amorphous indium gallium zinc oxide with an atomic ratio of In:Ga:Zn = 3:1:2, Zn atom (bonded to 3 O; to 4 O without the defect; 1.80 Å from the defect) at an O vacancy (charge 0; the missing O was bonded to 1 In and 2 Zn; nearest metals Zn at 1.7 Å, Zn at 1.8 Å, In at 1.8 Å, In at 3.2 Å and Ga at 3.5 Å) | HSE06 on r²SCAN geometries (remark: such values missed their lab check; a learned potential made the glass) | zinc-67 quadrupolar coupling C_Q -10.6 MHz
Ge(111):H (1 H per top Ge), etch step (*Ge)GeCl3 + HF(g) + H2O(g) → *GeH + GeCl3F(g) + H2O(g) (HF breaking the last Ge-Ge back bond, with H2O as the proton's relay), simulation box with 1.25 nm² in-plane area | RPBE//r²SCAN+rVV10 (remark: r2SCAN+rVV10 missed its lab check on barriers) | activation energy from the adsorbed state 2.55 eV | transition-state energy relative to the separated reactants 2.27 eV | E(TS) − E(adsorbed products) 2.04 eV
ZnTe (F-43m), Ge on Zn's site, neutral | HSE06 (partly with r²SCAN force constants) + T-matrix and Boltzmann transport (remark: the same calculation in r2SCAN missed its lab check; from a small supercell, whose images affect the defect strongly) | critical defect concentration for a 10% drop in κ$_L$ at 300 K 1e+18 per cm³ | critical defect concentration for a 50% drop in κ$_L$ at 300 K 4.6e+19 per cm³
SiC (P6$_3$mc), cleavage fracture along a (0001) sheet of H_i defects, 4H, 6.1 H/nm² = 1 H per 2 primitive in-plane cells, charge-neutral supercell, cut across a 1.89 Å gap between atomic planes, Si termination on one face and C on the other | r2SCAN meta-GGA (remark: may depend on the slab's thickness) | ideal work of separation (rigid, fully separated) 3.278 J m⁻²
one B atom on free-standing monolayer h-BN with a four-atom hole (one N and its three neighbours) whose 6 rim atoms each carry one H | r²SCAN+rVV10 (remark: not checked against measurements) | further energy gain over its best ordinary site (at a site where it displaces an atom of the sheet, at coarser settings) 2.14 eV
amorphous In-Ga-O with In:Ga = 2:1, O atom (bonded to 2 In and 1 Ga; 3.91 Å from the defect) at interstitial H (charge +1; as a hydroxyl; nearest metals Ga at 2.4 Å, Ga at 2.4 Å, Ga at 2.4 Å, In at 2.8 Å and In at 2.9 Å) | HSE06 on r²SCAN geometries (remark: such values missed their lab check; a learned potential made the glass) | oxygen-17 quadrupolar coupling C_Q 5.54 MHz
GeS$_2$ in non-crystalline form, reaction S-S + H2O → S-OH + H-S of one molecule with one S-S bond, at one 2.06 Å bond picked for a low transition state, with the attacked S bonded to 1 S and 1 Ge, and the leaving S to 1 S and 1 Ge at an angle of 106° to the bond, with the molecule beside it, before it reacts | r²SCAN+rVV10 (remark: a learned potential made the glass) | distance between the attacked and leaving S atoms 2.06 Å | r(S_attacked–O_molecule) 3.17 Å | distance between the O of the molecule and the transferred H 0.97 Å | distance between the leaving S and the transferred H 4.62 Å
splitting of surface-bound SiH$_2$Cl into surface-bound SiHCl and one hydrogen adatom on the silicon/titanium-terminated (131) face of C54 TiSi$_2$ (a-axis shortest, c-axis longest) | rev-vdW-DF2 (remark: this method missed its lab check) | activation barrier relative to the adsorbed reactant 0.35 eV
CHCHCCHC* → CHCCHC* + CH* on the Si-terminated HfSi(210) surface (b < c < a) | harmonic transition-state theory on rev-vdW-DF2 (remark: this method missed its lab check on barriers) | log10 k$_{fwd}$ (s⁻¹) at 200 °C -2.9 | log10 k$_{fwd}$ (s⁻¹) at 300 °C 0.0 | log10 k$_{fwd}$ (s⁻¹) at 400 °C 2.0 | log₁₀(k_−1/s⁻¹), reverse step, per site with θ = 1 for each reacting adsorbate, T = 300 °C 5.1
bare GaN(10-10) surface, C atom (bonded to H and 2 C; C-C 1.38 to 1.39 Å; one of 2 alike) of intact adsorbed pyridine, areal coverage of 1.01 per square nanometer | r²SCAN on r²SCAN+rVV10 geometries | C Bader charge (ground state) 0.05 e
MnCl$_2$(10-14) slab, reaction Mn* + 2 Cl* + H(Me2amd)(g) → Mn vacancy + MnCl(Me2amd)(g) + HCl(g) (Me2amd = N,N'-dimethylacetamidinate) at a top Mn atom (originally bonded to 5 Cl), periodic surface cell, 1.58 nm² in area | ωB97M-V//r²SCAN+rVV10 (remark: r2SCAN+rVV10 missed its lab check on which materials etch) | energy change of the overall reaction per etched atom 3.43 eV
GaAs, As-vacancy pair (As$_\text{Ga}$–V$_\text{Ga}$), spin magnetic moments of 2 and 1 μB in charge states +1 and 0, respectively | DD-r²SCAN (remark: the same atoms are lower as another defect; the spin is unsure; the carrier changes its orbital on the way; from an extrapolated curve; such barriers missed their lab check, and real ones can be far lower) | Marcus barrier for conduction-band electron capture by the +1 charge state 2.24 eV | classical thermal barrier for hole capture from the 1D configuration-coordinate model, starting charge state 0 0.00 eV | E$_b$ (Marcus), hole capture, q = 0 0.00 eV